First-principles data

At the r2SCAN+rVV10 level, the etch step (*Si)3Si• + CF4(g) → (*Si)3SiF + CF3(g) (the dangling bond taking F from CF4) on H-terminated Si(111) (one H per surface Si atom) (simulation box with 1.15 nm² in-plane area) shows a vibrational zero-point correction to ΔE‡ with respect to the pre-reaction adsorption complex of -0.07 eV, a ZPE correction to E_TS (referenced to the separated reactants) of -0.06 eV, a zero-point vibrational energy (ZPVE) correction to the pre-reaction adsorption energy of 0.01 eV and a change in zero-point energy from isolated reactants to isolated products of -0.05 eV.
At the r2SCAN+rVV10 level, the reaction O-H* + ZrCp(NMe2)3 → O-Zr(C5H5)(NMe2)2* + HNMe2 (first ligand exchange) on SiO2(101) surface (α-cristobalite) bearing 4.9 OH/nm² as single silanols (slab model with a 1.63 nm² lateral cell) (remark: the saddle covers only a later part of the step) shows a zero-point contribution to the forward activation energy, from the start of the path of 0.01 eV and a zero-point correction to E_TS, with the separated reactants as the zero of energy of 0.10 eV.